compound  space group  case  functional  remark  result
HfTiTaN3  P3m1  -  WC  -  DOS near E_F (about ±0.2 eV) 0.375 states/eV per atom
θ-Al2O3  -  -  DFT (PBE)  -  m_h* (harmonic average over directions) 4.517 m_e
PbCu2  I4/mmm  -  DFT (r2SCAN)  -  density ρ 10.66 g cm⁻³; average distance from each atom to its closest neighbor 2.630 Å; unit-cell parameter a 3.275 Å; cell parameter along the c axis 9.710 Å; average Pb-site bond length (14 nearest neighbors) 3.083 Å
Fe3CoB4  Pm  -  DFT (r2SCAN)  -  DOS near E_F (about ±0.2 eV) 0.578 states/eV per atom; electron spin polarization in an energy window around E_F -28.54 %; highest spin moment of any atom 2.081 Bohr magnetons
HgSb3  Pm-3m  constrained to the HgBi3 lattice  DFT (LDA)  without LO-TO splitting  highest Γ-point phonon frequency 52 cm-1
GaCo6InN2  P4/mmm  -  PET-OMat-S (machine-learned potential)  -  formation energy from the elements -0.13 eV per atom
tetragonal SrTiO3  -  -  revPBE  -  total-energy difference E − E_P63/mmc -35.99 meV per atom
Sr2HfMnO6  P4/mmm  -  DFT (PBEsol)  not the ground state  density ρ 6.756 g cm⁻³; average distance from each atom to its closest neighbor 2.087 Å; unit-cell parameter a 3.990 Å; cell parameter along the c axis 7.792 Å; average Mn-site bond length (6 nearest neighbors) 1.941 Å